When MnFe (space group Pmma) is calculated with r²SCAN, the max. atomic moment is 3.62 μB, the J$_{s}$ is 0.00 T and the spin polarization ratio at the Fermi energy (absolute value) is 0.00 %.